Calculated properties

monoclinic cobalt(II) iodate (Co(IO3)2) [P21]
functional: r²SCAN shifted to the HSE06 gap
refractive index at 589 nm (along b): 1.88
refractive index at 589 nm (at 35° from a): 2.10
refractive index at 589 nm (at 35° from c): 2.11

monoclinic C3H6BiI2NS2 [C2/c]
functional: r²SCAN shifted to the HSE06 gap with spin–orbit coupling
refractive index at 589 nm (along b): 2.47
refractive index at 589 nm (at 33° from a): 2.48
refractive index at 589 nm (at 30° from c): 2.74

Ca2AsI [R-3m]
functional: r²SCAN+rVV10 shifted to the HSE06 gap
refractive index at 589 nm (across c): 2.65
refractive index at 589 nm (along c): 2.59

orthorhombic ZnMgCs2P2 [Ibam]
functional: r²SCAN+rVV10 shifted to the HSE06 gap
refractive index at 589 nm (along a): 3.00
refractive index at 589 nm (along b): 2.81
refractive index at 589 nm (along c): 3.03

orthorhombic magnesium tellurite (MgTeO3) [Pnma]
functional: r²SCAN shifted to the HSE06 gap
refractive index at 589 nm (along a): 2.02
refractive index at 589 nm (along b): 2.21
refractive index at 589 nm (along c): 2.18

hexagonal CdKBO3 [P63/mmc]
functional: r²SCAN shifted to the HSE06 gap
refractive index at 589 nm (across c): 1.75
refractive index at 589 nm (along c): 1.73

C20H28MnNa2O26 [C2/m]
functional: r²SCAN+U+rVV10 shifted to the HSE06 gap
refractive index at 589 nm (at 20° from a): 1.47
refractive index at 589 nm (at 33° from c): 1.80
refractive index at 589 nm (along b): 1.81

monoclinic ZrSc2Cs2S6 [C2/m]
functional: r²SCAN+rVV10 shifted to the HSE06 gap
refractive index at 589 nm (perpendicular to the ab plane): 2.32
refractive index at 589 nm (along a): 2.57
refractive index at 589 nm (along b): 2.57